Computed values

| crystal | symmetry | system | method | remark | result |
|---|---|---|---|---|---|
| Pd5InGe | P4/mmm | - | rev-vdW-DF2 | - | D(E) averaged from about 0.4 eV below to about 0.4 eV above E$_F$ 0.424 states/eV per atom |
| Ti$_7$RhAl$_4$C$_4$ | Aem2 | two solute atoms far from each other | LDA | doubtful: it includes the strain energy of another functional's geometry | pair interaction energy (negative = attractive) 0.238 eV |
| Hf$_3$ZrSb$_2$As$_2$ | P3m1 | neutral Hf-on-Zr antisite defect, 32-atom cell, μ$_i$ = μ$_i$(pure element) | r2SCAN | - | E$_f$ 0.5 eV |
| Zn$_6$S$_2$SeTe$_3$ | Cm | - | HSE06 | - | crystallographic density D$_x$ 5.132 g cm⁻³; mean nearest-neighbor separation 2.463 Å; a 13.65 Å; cell parameter along the b axis 4.132 Å; unit-cell parameter c 11.62 Å; lattice angle β of the conventional cell 115.0 deg |
| Hf$_7$TiC$_2$N$_2$ | Pmm2 | Zr substituting for Hf (site 4 of 5), substituted fraction x = 1/21 | r2SCAN | - | D(E) averaged from about 0.4 eV below to about 0.4 eV above E$_F$ 0.455 states/eV per atom |
| Sc$_3$AuO$_6$ | P$\bar{1}$ | neutral O-site vacancy (next to 4 Sc), 30-atom cell, μ$_i$ = μ$_i$(pure element) | r²SCAN+D3(BJ) | - | E$_f$ 3.3 eV |
| AgHg$_2$BSe$_4$ | I$\bar{4}$ | Sb substituting for Hg (site 1 of 2), substituted fraction x = 1/8 | HSE06 | - | computed max. energy gap near E$_F$ 0.489 eV; computed E$_{LUMO}$ − E$_{HOMO}$ 0.000 eV |
| MgCd$_2$SeTe$_2$ | Imm2 | Ga substituting for Cd (next to 2 Se and 2 Te), substituted fraction x = 1/10 | r2SCAN | - | a 4.494 Å; cell parameter along the b axis 4.560 Å; unit-cell parameter c 18.86 Å; average of the 4 shortest interatomic distances from the doping site 2.697 Å; volume change per atom -0.196 % |
| HfNb$_2$N | P4/nmm | (100) facet, 4.9-Å-thick slab | PBEsol | - | D(E) averaged from about 0.2 eV below to about 0.2 eV above E$_F$ 0.714 states/eV per atom |
| Ti4FeNi | P4/mmm | - | PBEsol | - | incompressibility 160 GPa |
| H$_4$CoO$_2$Br$_2$ | C2/m | neutral Co-on-Br antisite defect, 27-atom cell, μ$_i$ = μ$_i$(pure element) | r2SCAN | doubtful: it includes the strain energy of another functional's geometry | E$_f$ 5.7 eV |
| AgGe$_2$P$_3$ | Cc | - | PBEsol | - | V/N 21 Å3/atom |